Computed values

We ran r2SCAN meta-GGA on tetragonal intermetallic YCoIn5 in No. 123 and found that its nearest-neighbour bond length d(Co–In) is 2.69 Å and its nearest-neighbour bond length d(Y–In) is 3.21 Å. We ran r2SCAN meta-GGA on monoclinic intermetallic Cs3RbCd2Sn2 in No. 6 and found that its nearest-neighbour bond length d(Cd–Sn) is 2.77 Å, its nearest-neighbour bond length d(Rb–Sn) is 3.98 Å, its nearest-neighbour bond length d(Cs–Rb) is 4.00 Å, its nearest-neighbour bond length d(Cs–Sn) is 4.00 Å and its Cs–Cs nearest-neighbor distance is 4.02 Å. When AuAlTe in C2/m is calculated with r2SCAN+rVV10, the nearest-neighbour bond length d(Au–Al) is 2.53 Å and the nearest-neighbour bond length d(Al–Te) is 2.66 Å. We ran r2SCAN meta-GGA on tetragonal Ni2IrGe (nickel iridium germanide) in No. 123 and found that its nearest-neighbour bond length d(Ir–Ge) is 2.56 Å and its Ni–Ni nearest-neighbor distance is 2.56 Å. When In2Se3 in C2/m is calculated with r2SCAN+rVV10, the nearest-neighbour bond length d(In–Se) is 2.69 Å. When monoclinic CsPaBr4 (cesium protactinium bromide) in No. 12 is calculated with r2SCAN+rVV10, the nearest-neighbour bond length d(Pa–Br) is 2.98 Å and the nearest-neighbour bond length d(Cs–Br) is 3.57 Å. We ran r2SCAN+U on orthorhombic CaNiSbO(PO4)2 in No. 62 and found that its nearest-neighbour bond length d(P–O) is 1.52 Å, its nearest-neighbour bond length d(Sb–O) is 1.91 Å, its nearest-neighbour bond length d(Ni–O) is 2.06 Å and its nearest-neighbour bond length d(Ca–O) is 2.33 Å. We ran r2SCAN meta-GGA on trigonal Rb3NaZn2F8 (rubidium sodium zinc fluoride) in No. 164 and found that its nearest-neighbour bond length d(Zn–F) is 1.85 Å, its nearest-neighbour bond length d(Na–F) is 2.26 Å and its nearest-neighbour bond length d(Rb–F) is 2.62 Å. When monoclinic KNa3Zr2Se6 (potassium sodium zirconium selenide) in No. 12 is calculated with r2SCAN+rVV10, the nearest-neighbour bond length d(Zr–Se) is 2.69 Å, the nearest-neighbour bond length d(Na–Se) is 2.80 Å and the nearest-neighbour bond length d(K–Se) is 3.10 Å. We ran r2SCAN meta-GGA on monoclinic SnP2O6 in No. 15 and found that its nearest-neighbour bond length d(P–O) is 1.48 Å and its nearest-neighbour bond length d(Sn–O) is 2.14 Å. When hexagonal W2Co3Si (tungsten cobalt silicide) in No. 194 is calculated with r2SCAN meta-GGA, the Co–Co nearest-neighbor distance is 2.30 Å, the nearest-neighbour bond length d(Co–Si) is 2.31 Å and the nearest-neighbour bond length d(W–Co) is 2.67 Å. We ran r2SCAN+rVV10 on monoclinic ScPaTe4 (scandium protactinium telluride) in No. 12 and found that its nearest-neighbour bond length d(Sc–Te) is 2.94 Å and its nearest-neighbour bond length d(Pa–Te) is 2.96 Å. We ran r2SCAN+rVV10 on monoclinic K3TlBi2S6 (potassium thallium bismuth sulfide) in No. 12 and found that its nearest-neighbour bond length d(Tl–S) is 2.76 Å, its nearest-neighbour bond length d(Bi–S) is 2.84 Å and its nearest-neighbour bond length d(K–S) is 3.14 Å. When KIn2PuBr6 in R3 is calculated with r2SCAN+rVV10, the nearest-neighbour bond length d(Pu–Br) is 2.86 Å, the nearest-neighbour bond length d(K–Br) is 3.16 Å and the nearest-neighbour bond length d(In–Br) is 3.21 Å. We ran r2SCAN+rVV10 on monoclinic C16H18ClNO3 in No. 4 and found that its nearest-neighbour bond length d(H–O) is 0.98 Å, its nearest-neighbour bond length d(H–N) is 1.04 Å, its nearest-neighbour bond length d(C–H) is 1.08 Å, its nearest-neighbour bond length d(C–O) is 1.25 Å, its C–C nearest-neighbor distance is 1.39 Å and its nearest-neighbour bond length d(C–Cl) is 1.74 Å. When tetragonal intermetallic HfZrTiIn in No. 129 is calculated with r2SCAN meta-GGA, the Hf–Hf nearest-neighbor distance is 3.02 Å, the Ti–Ti nearest-neighbor distance is 3.02 Å and the nearest-neighbour bond length d(Zr–In) is 3.02 Å. We ran r2SCAN+rVV10 on monoclinic Tl2HfSb2O6 in No. 12 and found that its nearest-neighbour bond length d(Sb–O) is 1.94 Å, its nearest-neighbour bond length d(Hf–O) is 2.09 Å and its nearest-neighbour bond length d(Tl–O) is 2.61 Å. When monoclinic PdTiSe4 (palladium titanium selenide) in No. 10 is calculated with r2SCAN+rVV10, the nearest-neighbour bond length d(Pd–Se) is 2.52 Å and the nearest-neighbour bond length d(Ti–Se) is 2.54 Å. When tetragonal La2FeIr4P3 (lanthanum iron iridium phosphide) in No. 115 is calculated with r2SCAN meta-GGA, the nearest-neighbour bond length d(Ir–P) is 2.36 Å, the nearest-neighbour bond length d(Fe–Ir) is 2.42 Å and the nearest-neighbour bond length d(La–P) is 3.15 Å. When orthorhombic BaCoO2Br in No. 63 is calculated with r2SCAN+U, the nearest-neighbour bond length d(Co–O) is 1.83 Å, the nearest-neighbour bond length d(Ba–O) is 2.73 Å and the nearest-neighbour bond length d(Ba–Br) is 3.31 Å. We ran r2SCAN+U on trigonal NiCr5O9 (nickel chromium oxide) in No. 147 and found that its nearest-neighbour bond length d(Cr–O) is 1.85 Å and its nearest-neighbour bond length d(Ni–O) is 1.99 Å. When NdSm3S6 in P21/m is calculated with r2SCAN+rVV10, the nearest-neighbour bond length d(Sm–S) is 2.71 Å and the nearest-neighbour bond length d(Nd–S) is 2.90 Å. When SrCeNi2P2 in P-3m1 is calculated with r2SCAN meta-GGA, the nearest-neighbour bond length d(Ni–P) is 2.28 Å, the nearest-neighbour bond length d(Ce–Ni) is 2.95 Å and the nearest-neighbour bond length d(Sr–P) is 3.16 Å. When monoclinic intermetallic Fe2RhAl4 in No. 10 is calculated with r2SCAN meta-GGA, the nearest-neighbour bond length d(Fe–Al) is 2.46 Å and the nearest-neighbour bond length d(Rh–Al) is 2.51 Å.